DFT results

| Crystal | Case | Method | Remark | Result |
|---|---|---|---|---|
| In-Ga-Zn oxide (amorphous, 1:3:2 metal atomic ratio) | Zn atom (neighbours O at 2.01, 2.02, 2.07, 2.13 and 2.25 Å; nearest metal Zn at 2.68 Å), melt-quench model no. 4, without defects | r2SCAN meta-GGA | not checked against measurements; a learned potential made the glass | initial-state Zn 1s binding-energy shift (relative to its element's mean in the defect-free film) -0.14 eV |
| amorphous indium-zinc oxide (1:3 In:Zn) | Zn atom (bonded to 4 O; 2.77 Å from the defect) at an O vacancy holding two H (charge 0; as two H on metals; the missing O was bonded to 2 In and 2 Zn; nearest metals Zn at 1.9 Å, Zn at 2.3 Å, In at 2.4 Å, In at 2.6 Å and Zn at 2.7 Å) | r2SCAN meta-GGA | not checked against measurements; a learned potential made the glass; includes a lasting rearrangement of the glass; with the core hole its sign may differ | initial-state Zn 1s binding-energy shift (relative to its element's mean in the defect-free film) -0.21 eV; initial-state Zn 1s binding-energy shift (relative to the same atom without the defect) 0.00 eV |
| amorphous indium-zinc oxide (1:2 In:Zn) | Zn atom (bonded to 4 O; 2.52 Å from the defect) (the lower in shift of 2 such) at interstitial H (charge -1; as a hydroxyl; nearest metals Zn at 2.5 Å, Zn at 2.5 Å, In at 2.5 Å, Zn at 2.6 Å and Zn at 2.8 Å) | r2SCAN meta-GGA | not checked against measurements; a learned potential made the glass; metals trap two of the electrons, and in HSE06 such forms are almost never as stable as charge +1; without the cell's charged background, about 0.2 eV higher per unit of positive charge; with the core hole its sign may differ | initial-state Zn 1s binding-energy shift (relative to its element's mean in the defect-free film) 0.16 eV; initial-state Zn 1s binding-energy shift (relative to the same atom without the defect) 0.19 eV |
| In-Ga-Zn oxide (amorphous, 1:3:6 metal atomic ratio) | Zn atom (bonded to 3 O; to 4 O without the defect; 2.52 Å from the defect) at an O vacancy (charge 0; the missing O was bonded to 1 Ga and 3 Zn; nearest metals Ga at 1.6 Å, Zn at 1.6 Å, Zn at 1.9 Å, Zn at 2.5 Å and Zn at 3.3 Å) | r2SCAN meta-GGA | not checked against measurements; a learned potential made the glass; with the core hole its sign may differ | initial-state Zn 1s binding-energy shift (relative to its element's mean in the defect-free film) 0.78 eV; initial-state Zn 1s binding-energy shift (relative to the same atom without the defect) 0.75 eV |
| amorphous InGaZnO4 | Zn atom (bonded to 4 O; 2.27 Å from the defect) at an O vacancy (charge +2; the missing O was bonded to 1 In, 1 Ga and 1 Zn; nearest metals Zn at 2.3 Å, In at 2.6 Å, Ga at 2.7 Å, Zn at 3.2 Å and In at 3.4 Å) | r2SCAN meta-GGA | not checked against measurements; a learned potential made the glass; without the cell's charged background, about 0.2 eV higher per unit of positive charge; with the core hole its sign may differ | initial-state Zn 1s binding-energy shift (relative to its element's mean in the defect-free film) 0.12 eV; initial-state Zn 1s binding-energy shift (relative to the same atom without the defect) 0.22 eV |
| In-Ga-Zn oxide (amorphous, 2:1:2 metal atomic ratio) | Zn atom (bonded to 4 O; 3.89 Å from the defect) at an O vacancy (charge 0; the missing O was bonded to 3 In; nearest metals In at 1.8 Å, In at 1.9 Å, In at 2.5 Å, In at 3.2 Å and Zn at 3.5 Å) | r2SCAN meta-GGA | not checked against measurements; a learned potential made the glass; with the core hole its sign may differ | initial-state Zn 1s binding-energy shift (relative to its element's mean in the defect-free film) -0.16 eV; initial-state Zn 1s binding-energy shift (relative to the same atom without the defect) -0.01 eV |
| amorphous indium-zinc oxide (1:5 In:Zn) | Zn atom (bonded to 4 O; 3.66 Å from the defect) at an O vacancy holding one H (charge +1; as H on metal; the missing O was bonded to 4 Zn; nearest metals Zn at 2.0 Å, Zn at 2.1 Å, Zn at 2.2 Å, Zn at 2.6 Å and Zn at 3.6 Å) | r2SCAN meta-GGA | not checked against measurements; a learned potential made the glass; includes a lasting rearrangement of the glass; without the cell's charged background, about 0.2 eV higher per unit of positive charge; with the core hole its sign may differ | initial-state Zn 1s binding-energy shift (relative to its element's mean in the defect-free film) 0.00 eV; initial-state Zn 1s binding-energy shift (relative to the same atom without the defect) 0.12 eV |
| amorphous gallium-zinc oxide (5:1 Ga:Zn) | Zn atom (bonded to 4 O; 3.41 Å from the defect) at interstitial H (charge -1; as a hydroxyl; nearest metals Ga at 2.3 Å, Ga at 2.4 Å, Ga at 2.4 Å, Ga at 2.9 Å and Ga at 3.0 Å) | r2SCAN meta-GGA | not checked against measurements; a learned potential made the glass; metals trap two of the electrons, and in HSE06 such forms are almost never as stable as charge +1; without the cell's charged background, about 0.2 eV higher per unit of positive charge; with the core hole its sign may differ | initial-state Zn 1s binding-energy shift (relative to its element's mean in the defect-free film) -0.07 eV; initial-state Zn 1s binding-energy shift (relative to the same atom without the defect) -0.46 eV |